Compound, System, Theory, Remark, +1/0 CTL relative to the In0.5Ga0.5As VBM [eV], E_CBM(In0.5Ga0.5As) − ε(+1/0) [eV], "Trap energy ET − EV for the +1/0 transition, with respect to the a-Al2O3 valence band [eV]", Energy from the +1/0 transition level up to the amorphous Al2O3 CBM [eV]
V_Ga near the Al2O3/In0.5Ga0.5As(001) interface with As termination, "d = 5.4 Å from interface 2 into In0.5Ga0.5As, bottom As-terminated (001) face of In0.5Ga0.5As facing Al2O3, 4-fold As coordination", HSE06 hybrid DFT, one site in one model; one charge is only metastable; the defect moves or rebonds away from this site; includes a wider rearrangement of the stack; not converged with the cell's size; this method missed its lab check, 0.69, -0.17, 4.28, 1.16